DFT results

DFT-PBEsol predicts that SrV₂P₄O₁₄ (space group P1̄, #2) (ε_[010] = -1.5%, uniaxial) has a calculated band gap Eg of 0.00 eV.
DFT-PBEsol predicts that PbCd₃S₂Se₂ (space group Cm, #8) ((100)-plane biaxial strain: +1%) (remark: doubtful) has a hole effective mass (harmonic mean over directions) of 0.753 mₑ.
AM05 predicts that a sheet of germanium selenide (GeSe) (biaxial in-plane strain ε = +3%) has an E_vac − E_CBM of 3.57 eV.
DFT-PBE gives GeSi₂N₄ (space group Pm, #6) (-3% axial strain along [001] at fixed cross-section) a ⟨dNN⟩ of 1.747 Å, a shortest Si–neighbor distance in the first coordination shell of 1.722 Å and a d_max from Si to its first coordination shell of 1.770 Å.
DFT-PBEsol predicts that RbInS₂ (space group I4̄2d, #122) (at 1.5 GPa) has a CBM effective mass of 0.30 mₑ.
CHGNet 0.3.0 (machine-learned potential) predicts that Ba₂SnTiO₆ (space group P4/mmm, #123) ((110)-plane biaxial strain: +0.5%) has a volume of 14.0 Å³ per atom.
DFT-PBEsol gives zinc-blende SiGe (space group F-43m) a formation energy of 0.02 eV/atom.
r2SCAN0 predicts that Sc₅InN₆ (space group Cmmm, #65) ((100)-plane biaxial strain: +1.5%) has a calculated direct band gap of 2.618 eV.
DFT-PBE gives Si₂CO₆ (space group C2, #5) a CBM effective mass of 0.53 mₑ.
DFT-r2SCAN gives Na₃V₂NiO₆ (space group P1̄, #2) a maximum atom-resolved spin moment of 1.650 Bohr magnetons.
PET-MAD-S 1.6 (machine-learned potential) predicts that Ca₃BN₂Br₃ (space group R32, #155) ((0001)-plane biaxial strain: +2%) has a volume of 25.5 Å³ per atom.
DFT-PBE gives PZT 50/50 (Pb₂ZrTiO₆) (space group Amm2, #38) (remark: doubtful) a hole effective mass (harmonic mean over directions) of 0.613 mₑ.